Computed values

formula & space group & system & method & result \\
\hline
ruthenium & P63/mmc & interstitial bromine, ground-state configuration, Br adjacent to 4 Ru & DFT-r2SCAN & smallest ħω of the three localized Br modes in a rigid host lattice 40 meV; intermediate ħω of the three localized Br modes in a rigid host lattice 40 meV; highest Br vibrational frequency ħω in the rigid-lattice approximation 47 meV \\
titanium disilicide & Fddd & Br_i diffusion, in its stable configuration Br displaces Si and occupies its site, at the highest-energy transition state for 3D diffusion, Br coordinated by 2 Ti and 6 Si, host Si off its regular sites & DFT-r2SCAN & vibrational quantum of Br for the lower of two modes orthogonal to the reaction coordinate (rigid host) 18 meV; higher Br vibrational frequency ħω normal to the jump path in a rigid host lattice 32 meV \\